DFT results

Formula & Space group & Functional & Result & measured \\
\hline
MnRhAl2 & I4/mmm & r2SCAN meta-GGA & shear modulus 70 GPa; Young's modulus 181 GPa & - \\
yttrium oxyselenide & P$\bar{3}$m1 & r2SCAN meta-GGA & formation energy -3.42 eV/atom & - \\
Rh$_{2}$MgSi(331) & Fm$\bar{3}$m & r2SCAN meta-GGA & work function 4.12 eV & - \\
Nb3Al2C & P4132 & DFT (PBEsol) & bulk modulus 201 GPa & - \\
ScSbS$_{3}$ & P2$_{1}$/m & HSE06 with spin-orbit coupling & excess of the least direct gap over the band gap by HSE06 with spin-orbit coupling 0.38 eV; narrowing of HSE06's band gap by spin-orbit coupling 0.02 eV & - \\
Ca3AlN & Pm-3m & HSE06 hybrid DFT & calculated band gap 0.00 eV & - \\
Mg$_{16}$Te$_{8}$SeS$_{7}$ & I$\bar{4}$ & HSEsol & volume 27.4 Å³/atom & - \\
Sr6YGa(BO3)6 & R-3 & r2SCAN meta-GGA & shear modulus 48 GPa; Young's modulus 123 GPa & - \\
Co$_{3}$Mn$_{2}$Th(11$\bar{2}$1) & P6/mmm & r2SCAN meta-GGA & surface energy 1.78 J/m2 & - \\
bismuth selenide & R$\bar{3}$m & DFT-LDA & shear modulus 26 GPa; Young's modulus 65 GPa & Bi2Se3 (R-3m): Young's modulus = 70 GPa (360 nm film on c-plane sapphire, nanoindentation) \\
Nb$_{2}$YO$_{6}$ & C2/m & r2SCAN meta-GGA & net magnetic moment 0.00 μB/atom & - \\
Sn$_{15}$Ni$_{16}$SiO$_{48}$ & R3 & r²SCAN+U & formation energy -1.65 eV/atom & - \\